Calculated properties

Bi5S7 (space group C2/m), neutral S vacancy (site 2 of 4), 36-atom cell, S-rich
functional: PET-OMAD-S (machine-learned potential)
defect formation energy: 1.25 eV

Li3LaAt6 (space group No. 5), point defect La_Li^0 (site 2 of 3), 30-atom cell, from the pure elements
functional: PBEsol
defect formation energy: 0.70 eV

CaNiCu4 (space group No. 187), point defect Ca_i^0, 36-atom cell, from the pure elements
functional: PET-OMat-S (machine-learned potential)
defect formation energy: 2.55 eV

InGa5Te3Se3, point defect Se_Te^0 (site 1 of 3) in a sheet, 36-atom cell, from the pure elements
functional: r²SCAN
defect formation energy: -0.49 eV

LaScGa6 (space group No. 123), point defect N_i^0, 32-atom cell, from the pure elements
functional: HSE06
remark: doubtful: it includes the strain energy of another functional's geometry
defect formation energy: 0.57 eV

In2Al2AsSb3 (space group No. 1), point defect As_i^0, 32-atom cell, from the pure elements
functional: r²SCAN
defect formation energy: 1.86 eV

BaPbZr2O6 (space group Cm), neutral H interstitial, 30-atom cell, from the pure elements
functional: MACE-MPA-0 (machine-learned potential)
defect formation energy: 0.32 eV

W3MoSe2Te6 (space group P3m1), neutral Se vacancy (site 1 of 2), 36-atom cell, from the pure elements
functional: rev-vdW-DF2
defect formation energy: 3.76 eV

ordered Mg2In2.5Ga0.5 (space group No. 2), point defect V_In^0 (next to 1 Ga, 4 In and 7 Mg), 30-atom cell, from the pure elements
functional: PBEsol
defect formation energy: 0.68 eV

Cs2NaAsBr6 (space group No. 225), point defect V_Cs^0, 30-atom cell, from the pure elements
functional: HSE06
remark: doubtful: it includes the strain energy of another functional's geometry
defect formation energy: 5.19 eV

In3GaAl4As8 (space group Cm), neutral Ga-on-As antisite (site 2 of 8), 32-atom cell, from the pure elements
functional: PET-OMat-S (machine-learned potential)
defect formation energy: 2.15 eV

Y8ZnP3Te4 (space group No. 166), point defect P_i^0, 32-atom cell, from the pure elements
functional: HSE06
remark: doubtful: it includes the strain energy of another functional's geometry
defect formation energy: -1.14 eV

CsMgInAs2 (space group No. 12), point defect V_As^0 (3-fold site), 30-atom cell, from the pure elements
functional: PET-OMat-S (machine-learned potential)
defect formation energy: 1.59 eV

TiMoSeTe3 (space group No. 2), point defect V_Se^0, 24-atom cell, from the pure elements
functional: rVV10
defect formation energy: 2.16 eV

Ca3Ga5 (space group P21/m), neutral Ca vacancy (next to 6 Ca and 9 Ga), 32-atom cell, Ga-rich
functional: r²SCAN
defect formation energy: 0.86 eV

La5Pb3S (space group P63/mcm), neutral Pb vacancy, 36-atom cell, from the pure elements
functional: r²SCAN
defect formation energy: 3.30 eV

Mg7In (space group No. 12), point defect V_Mg^0 (next to 2 In and 10 Mg), 32-atom cell, In-rich
functional: PBEsol
defect formation energy: 0.78 eV

CaLa3Se4 (space group No. 65), point defect V_La^0 (site 2 of 2), 32-atom cell, from the pure elements
functional: r²SCAN
defect formation energy: 2.02 eV

WCr4Al (space group F-43m), neutral W-on-Cr antisite, 24-atom cell, from the pure elements
functional: HSE06
remark: doubtful: it includes the strain energy of another functional's geometry
defect formation energy: -0.28 eV

Ca3HfPd4 (space group No. 123), point defect C_i^0, 32-atom cell, from the pure elements
functional: HSE06
remark: doubtful: it includes the strain energy of another functional's geometry
defect formation energy: 0.36 eV

Mg14ZnGa (space group No. 187), point defect V_Mg^0 (next to 1 Ga, 10 Mg and 1 Zn), 48-atom cell, from the pure elements
functional: HSE06
remark: doubtful: it includes the strain energy of another functional's geometry
defect formation energy: 0.57 eV

iridium (space group No. 12), point defect N_i^0, 27-atom cell, from the pure elements
functional: optB88-vdW
remark: doubtful: it includes the strain energy of another functional's geometry
defect formation energy: 3.32 eV

Ta7W5 (space group Cmmm), neutral Ta vacancy (next to 7 Ta and 7 W), 24-atom cell, W-rich
functional: r²SCAN+SOC
remark: doubtful: it includes the strain energy of another functional's geometry
defect formation energy: 4.14 eV

KInW2O8 (space group P-3m1), neutral K interstitial, 36-atom cell, from the pure elements
functional: LDA
remark: doubtful: it includes the strain energy of another functional's geometry
defect formation energy: -0.79 eV

Mg3Y3CuGe2 (space group P-62m), neutral Cu-on-Y antisite, 27-atom cell, from the pure elements
functional: r²SCAN+D3(BJ)-ATM
defect formation energy: 3.04 eV

GaAl5PAs5 (space group No. 25), point defect Al_As^0 (site 5 of 5), 24-atom cell, from the pure elements
functional: r²SCAN
defect formation energy: 4.04 eV

NaAlP2S6 (space group No. 43), point defect V_S^0 (site 1 of 3), 40-atom cell, from the pure elements
functional: PBEsol
defect formation energy: 1.08 eV

Nb2RuPd5 (space group No. 55), point defect Ru_Nb^0, 32-atom cell, from the pure elements
functional: PBEsol
defect formation energy: 2.80 eV

Ca2Ir4Ga3Sn (space group No. 115), point defect Ca_Ga^0 (4-fold site), 30-atom cell, from the pure elements
functional: LDA
remark: doubtful: it includes the strain energy of another functional's geometry
defect formation energy: 0.08 eV

Hf2TaIr (space group No. 123), point defect V_Ir^0, 32-atom cell, from the pure elements
functional: r²SCAN
defect formation energy: 2.33 eV

CdAl2SnO6 (space group No. 146), point defect V_Al^0 (site 1 of 2), 40-atom cell, from the pure elements
functional: PBEsol
defect formation energy: 11.66 eV

AgSn2GeAs4 (space group I-42m), neutral Ge-on-Sn antisite, 32-atom cell, from the pure elements
functional: PBEsol
defect formation energy: 0.15 eV